First-principles data

Within DFT (r2SCAN), the Sn4Cu (100) surface (P4/nbm) (slab thickness = 12.6 Å) is found to have an average nearest-neighbor distance of 2.657 Å and a minimum distance between any two atoms of 2.627 Å.

Within DFT (r2SCAN), the TiWNb2O8 (100) surface (Cmmm) (slab thickness = 10.2 Å) is found to have an average nearest-neighbor distance of 1.938 Å, a separation of the film's two opposite outermost atomic planes of 9.351 Å and a minimum distance between any two atoms of 1.811 Å.